## AlCl₃ + bare WC(0001) (W-terminated) system, coverage 1.14 per nm², intact
r2SCAN+rVV10 results
remark: at best metastable, as a reacted form is lower in r2SCAN+rVV10
shortest bond from adsorbate Cl to surface W: 2.76 Å
shortest bond from adsorbate Al to surface W: 2.76 Å
largest change in Al-Cl bond length on adsorption: 0.097 Å

## Cl2 adsorbed on bare W(110), coverage 0.88 per nm², reacted: split into 2 × Cl (on W), 1 Cl-Cl bond opened
rev-vdW-DF2 results
shortest bond from adsorbate Cl to surface W: 2.49 Å